Computed values

| Crystal | System | Functional | Remark | Mean magnitude of the ¹¹⁵In quadrupolar coupling constant C_Q over 16 sites where that atom is In [MHz] | min abs(C_Q) for ¹¹⁵In over 16 sites where that atom is In [MHz] | ¹¹⁵In nuclear quadrupole coupling constant C_Q (absolute value, maximum over 16 indium sites) [MHz] | 1σ spread in the magnitude of C_Q(¹¹⁵In) across 16 In sites [MHz] | Size of the quadrupole coupling C_Q of ¹¹⁵In (mean over the 8 sites where it's bonded to 4 O and 1 H) [MHz] | Size of the quadrupole coupling C_Q of ¹¹⁵In (mean over the 8 sites where it's bonded to 5 O and 1 H) [MHz] |
|---|---|---|---|---|---|---|---|---|---|
| amorphous InGaZnO4 | nearest metal to an H on metal at interstitial H (charge -1) | r2SCAN meta-GGA | such values missed their lab check, which had only other elements; a learned potential made the glass; some sites include a lasting rearrangement of the glass; most sites probably have a lower form | 223 | 112 | 420 | 87 | 247 | 199 |